Computed values

compound & space group & system & theory & substitution energy [eV] \\
\hline
HfRh$_6$Sn intermetallic & P4/mmm & Bi$_\text{Sn}$ defect, sublattice concentration 1/4 & DFT-PBEsol & 1.0 \\
Zr$_3$Pd$_4$ intermetallic & R-3 & Li$_\text{Pd}$ defect (site 2 of 3), sublattice concentration 1/16 & DFT-PBEsol & 1.2 \\